Calculated properties

formula & symmetry & functional & remark & result \\
\hline
stannite SnCdCu$_{2}$Se$_{4}$ & - & r2SCAN+rVV10 & - & crystal elongation from the Wulff construction 1; Wulff shape flatness 1.38; percentage area of the main crystallographic form in the equilibrium habit 25 %; Wulff-shape surface energy Σγ_hkl A$_{hkl}$/ΣA_hkl 0.542 J m-2; 5 nm particle formation energy -0.330 eV/atom; sphericity of the Wulff shape 0.94 \\
ScZr4N4 & I4/m & DFT-r2SCAN & - & crystal elongation from the Wulff construction 1; Wulff shape flatness 1.034; percentage area of the main crystallographic form in the equilibrium habit 60 %; Wulff-shape surface energy Σγ_hkl A$_{hkl}$/ΣA_hkl 1.61 J m-2; 5 nm particle formation energy -1.589 eV/atom; sphericity of the Wulff shape 0.82 \\
tetragonal CoCu$_{2}$Sr$_{2}$O$_{2}$S$_{2}$ & I4/mmm & DFT-r2SCAN & - & crystal elongation from the Wulff construction 1; Wulff shape flatness 1.21; percentage area of the main crystallographic form in the equilibrium habit 36 %; Wulff-shape surface energy Σγ_hkl A$_{hkl}$/ΣA_hkl 0.78 J m-2; 5 nm particle formation energy -1.467 eV/atom; sphericity of the Wulff shape 0.95 \\
rhombohedral CdAuRb$_{2}$ & R3m & r2SCAN+rVV10 & - & crystal elongation from the Wulff construction 1; Wulff shape flatness 2.815; percentage area of the main crystallographic form in the equilibrium habit 55 %; Wulff-shape surface energy Σγ_hkl A$_{hkl}$/ΣA_hkl 0.19 J m-2; 5 nm particle formation energy -0.074 eV/atom \\
IrTe2 & P-3m1 & r2SCAN+D4 & - & crystal elongation from the Wulff construction 1; Wulff shape flatness 2.15; percentage area of the main crystallographic form in the equilibrium habit 39 %; Wulff-shape surface energy Σγ_hkl A$_{hkl}$/ΣA_hkl 0.64 J m-2; 5 nm particle formation energy -0.171 eV/atom; sphericity of the Wulff shape 0.84 \\
orthorhombic Re$_{2}$LaSi$_{2}$ & Imma & DFT-r2SCAN & - & crystal elongation from the Wulff construction 1.03; Wulff shape flatness 1.373; percentage area of the main crystallographic form in the equilibrium habit 18 %; Wulff-shape surface energy Σγ_hkl A$_{hkl}$/ΣA_hkl 1.88 J m-2; 5 nm particle formation energy -0.311 eV/atom; sphericity of the Wulff shape 0.95 \\
hexagonal Ga$_{2}$NiZr$_{6}$ & P-62m & r2SCAN+rVV10 & - & crystal elongation from the Wulff construction 1; Wulff shape flatness 1.02; percentage area of the main crystallographic form in the equilibrium habit 40 %; Wulff-shape surface energy Σγ_hkl A$_{hkl}$/ΣA_hkl 1.98 J m-2; 5 nm particle formation energy -0.146 eV/atom; sphericity of the Wulff shape 0.96 \\
tetragonal Ni$_{12}$VGe$_{3}$ & P4/mmm & r2SCAN+rVV10 & - & crystal elongation from the Wulff construction 1; Wulff shape flatness 1.07; Wulff-shape surface energy Σγ_hkl A$_{hkl}$/ΣA_hkl 2.384 J m-2; 5 nm particle formation energy -0.044 eV/atom; sphericity of the Wulff shape 0.92 \\
tetragonal HgLi$_{2}$GeSe$_{4}$ & I-42m & r2SCAN+rVV10 & with most of the surface rearranged & crystal elongation from the Wulff construction 1.01; Wulff shape flatness 1; percentage area of the main crystallographic form in the equilibrium habit 62 %; Wulff-shape surface energy Σγ_hkl A$_{hkl}$/ΣA_hkl 0.47 J m-2; 5 nm particle formation energy -0.653 eV/atom; sphericity of the Wulff shape 0.93 \\
hexagonal Zn$_{5}$Ca & P6/mmm & r2SCAN+rVV10 & - & crystal elongation from the Wulff construction 1.14; Wulff shape flatness 1; percentage area of the main crystallographic form in the equilibrium habit 39 %; Wulff-shape surface energy Σγ_hkl A$_{hkl}$/ΣA_hkl 1.25 J m-2; 5 nm particle formation energy -0.098 eV/atom; sphericity of the Wulff shape 0.97 \\
orthorhombic Sc$_{4}$GeTe$_{3}$ & Cmmm & DFT-r2SCAN & - & crystal elongation from the Wulff construction 1.07; Wulff shape flatness 1.01; percentage area of the main crystallographic form in the equilibrium habit 68 %; Wulff-shape surface energy Σγ_hkl A$_{hkl}$/ΣA_hkl 0.502 J m-2; 5 nm particle formation energy -1.154 eV/atom; sphericity of the Wulff shape 0.81 \\
KCuTe & P63/mmc & r2SCAN+rVV10 & - & crystal elongation from the Wulff construction 1.01; Wulff shape flatness 1; Wulff-shape surface energy Σγ_hkl A$_{hkl}$/ΣA_hkl 0.47 J m-2; 5 nm particle formation energy -0.582 eV/atom; sphericity of the Wulff shape 0.938 \\
roquesite (InCuS$_{2}$) & - & r2SCAN+rVV10 & - & crystal elongation from the Wulff construction 1.19; Wulff shape flatness 1; percentage area of the main crystallographic form in the equilibrium habit 40 %; Wulff-shape surface energy Σγ_hkl A$_{hkl}$/ΣA_hkl 0.69 J m-2; 5 nm particle formation energy -0.517 eV/atom; sphericity of the Wulff shape 0.93 \\
tetragonal Al$_{8}$Mg & I4/mmm & r2SCAN+rVV10 & - & crystal elongation from the Wulff construction 1.06; Wulff shape flatness 1; percentage area of the main crystallographic form in the equilibrium habit 48 %; Wulff-shape surface energy Σγ_hkl A$_{hkl}$/ΣA_hkl 1.076 J m-2; 5 nm particle formation energy 0.159 eV/atom; sphericity of the Wulff shape 0.95 \\
MgCN2 & R-3m & r2SCAN+rVV10 & - & crystal elongation from the Wulff construction 1.77; Wulff shape flatness 1; percentage area of the main crystallographic form in the equilibrium habit 100 %; Wulff-shape surface energy Σγ_hkl A$_{hkl}$/ΣA_hkl 0.69 J m-2; 5 nm particle formation energy -0.719 eV/atom; sphericity of the Wulff shape 0.757 \\
tetragonal Rh$_{4}$HfHo$_{3}$ & P4/mmm & DFT-r2SCAN & - & crystal elongation from the Wulff construction 1.02; Wulff shape flatness 1; percentage area of the main crystallographic form in the equilibrium habit 39.6 %; Wulff-shape surface energy Σγ_hkl A$_{hkl}$/ΣA_hkl 1.52 J m-2; 5 nm particle formation energy -0.741 eV/atom; sphericity of the Wulff shape 0.95 \\
tetragonal Ti$_{5}$Te$_{4}$ & I4/m & r2SCAN+rVV10 & - & crystal elongation from the Wulff construction 2.25; Wulff shape flatness 1; percentage area of the main crystallographic form in the equilibrium habit 67 %; Wulff-shape surface energy Σγ_hkl A$_{hkl}$/ΣA_hkl 0.655 J m-2; 5 nm particle formation energy -0.666 eV/atom; sphericity of the Wulff shape 0.83 \\
orthorhombic In$_{3}$Ba$_{7}$O$_{2}$ & Cmmm & DFT-r2SCAN & - & crystal elongation from the Wulff construction 1.06; Wulff shape flatness 1.02; percentage area of the main crystallographic form in the equilibrium habit 20 %; Wulff-shape surface energy Σγ_hkl A$_{hkl}$/ΣA_hkl 0.488 J m-2; 5 nm particle formation energy -1.126 eV/atom; sphericity of the Wulff shape 0.95 \\
Sr5Bi2O2 & P4/mmm & r2SCAN+rVV10 & with most of the surface rearranged & crystal elongation from the Wulff construction 1.2; Wulff shape flatness 1; percentage area of the main crystallographic form in the equilibrium habit 50 %; Wulff-shape surface energy Σγ_hkl A$_{hkl}$/ΣA_hkl 0.76 J m-2; 5 nm particle formation energy -1.800 eV/atom; sphericity of the Wulff shape 0.96 \\
zircon (ZrSiO$_{4}$) & - & DFT-r2SCAN & - & crystal elongation from the Wulff construction 1.44; Wulff shape flatness 1; percentage area of the main crystallographic form in the equilibrium habit 54 %; Wulff-shape surface energy Σγ_hkl A$_{hkl}$/ΣA_hkl 1.313 J m-2; 5 nm particle formation energy -3.301 eV/atom; sphericity of the Wulff shape 0.89 \\
Ag2CdSiTe4 & I-42m & r2SCAN+rVV10 & - & crystal elongation from the Wulff construction 1; Wulff shape flatness 1.31; percentage area of the main crystallographic form in the equilibrium habit 32 %; Wulff-shape surface energy Σγ_hkl A$_{hkl}$/ΣA_hkl 0.41 J m-2; 5 nm particle formation energy -0.078 eV/atom; sphericity of the Wulff shape 0.94 \\
rhombohedral Mn$_{4}$TlS$_{8}$ & R-3m & DFT-r2SCAN & - & crystal elongation from the Wulff construction 1; Wulff shape flatness 4.1; percentage area of the main crystallographic form in the equilibrium habit 57 %; Wulff-shape surface energy Σγ_hkl A$_{hkl}$/ΣA_hkl 0.179 J m-2; 5 nm particle formation energy -0.720 eV/atom \\
orthorhombic BaSeO$_{4}$ & Pnma & DFT-r2SCAN & - & crystal elongation from the Wulff construction 1.028; Wulff shape flatness 1.15; Wulff-shape surface energy Σγ_hkl A$_{hkl}$/ΣA_hkl 0.41 J m-2; 5 nm particle formation energy -1.819 eV/atom \\
rhombohedral Ti$_{3}$N$_{2}$ & R-3c & DFT-r2SCAN & - & crystal elongation from the Wulff construction 1.1; Wulff shape flatness 1; Wulff-shape surface energy Σγ_hkl A$_{hkl}$/ΣA_hkl 2.31 J m-2; 5 nm particle formation energy -1.424 eV/atom; sphericity of the Wulff shape 0.94 \\